DFT results

RPBE run on silver impurity at the Σ5 (310)[001] symmetric tilt boundary in fcc iridium, 1.07 at/nm² of solute (remark: the same calculation in r2SCAN missed its lab check) finished: segregation energy from its most stable site in bulk Ir (negative if bound) (most stable site) = -1.01 eV